Simulation summary

dissociative electron capture by Mo(O2CH) to form Mo + O2CH⁻ in the gas phase was studied in CCSD(T)//ωB97X-D3(BJ) (remark: not checked against measurements), where its thermochemical threshold energy at 0 K equals 0.23 eV.
Within r2SCAN-D4//ωB97X-D3(BJ), the gas-phase dissociative ionization e⁻ + VCl3(SMe) → VCl3 + SMe⁺ + 2 e⁻ (remark: not checked against measurements) is found to have a thermochemical threshold energy at 0 K of 11.70 eV.
the gas-phase dissociative ionization e⁻ + AuMe(PF3) → Au(PF3) + CH3⁺ + 2 e⁻ was studied in r2SCAN-D4//ωB97X-D3(BJ) (remark: not checked against measurements), where its thermochemical threshold energy at 0 K equals 13.31 eV.
dissociative electron attachment to gas-phase WSCl3 yielding WCl3⁻ + S was studied in r2SCAN-D4//ωB97X-D3(BJ) (remark: not checked against measurements), where its thermochemical threshold energy at 0 K equals 3.44 eV.
Within PBE0-D3(BJ)//ωB97X-D3(BJ), the gas-phase ion-pair formation e⁻ + AlMe(SMe) → AlMe⁺ + SMe⁻ + e⁻ (remark: not checked against measurements) is found to have a thermochemical threshold energy at 0 K of 8.39 eV.
the reaction GaCl(NH2)2(g) + e⁻ → Ga(NH2)2⁺(g) + Cl(g) + 2e⁻ was studied in B2GP-PLYP-D3(BJ)//ωB97X-D3(BJ) (remark: not checked against measurements), where its thermochemical threshold energy at 0 K equals 11.14 eV.
Within CCSD(T)//ωB97X-D3(BJ), the gas-phase dissociative ionization e⁻ + SnH3(NMe2) → SnH3⁺ + NMe2 + 2 e⁻ (remark: not checked against measurements) is found to have a thermochemical threshold energy at 0 K of 10.25 eV.
Within CCSD(T)//ωB97X-D3(BJ), electron attachment to an isolated GeCl2(NH2)2 molecule with dissociation into neutral GeCl2(NH2) and the NH2⁻ anion (remark: not checked against measurements) is found to have a thermochemical threshold energy at 0 K of 3.00 eV.
dissociative electron attachment to gas-phase WH2Cl3 yielding WHCl3⁻ + H was studied in PBE0-D3(BJ)//ωB97X-D3(BJ) (remark: not checked against measurements; a structure keeps a stray imaginary mode), where its thermochemical threshold energy at 0 K equals 0.31 eV.
Within ωB97M-V//ωB97X-D3(BJ), Br⁺ fragment ion production via e⁻ + FeBr(CO)3 → Fe(CO)3 + Br⁺ + 2e⁻ in the gas phase (remark: not checked against measurements; a ground state's spin is unsure) is found to have a thermochemical threshold energy at 0 K of 14.78 eV.
the gas-phase dissociative ionization e⁻ + AuCl → Au + Cl⁺ + 2 e⁻ was studied in CCSD(T)//ωB97X-D3(BJ) (remark: not checked against measurements), where its thermochemical threshold energy at 0 K equals 15.78 eV.
Within ωB97M-V//ωB97X-D3(BJ), the gas-phase dissociative ionization e⁻ + SbH2(NHMe) → SbH(NHMe)⁺ + H + 2 e⁻ (remark: not checked against measurements) is found to have a thermochemical threshold energy at 0 K of 9.66 eV.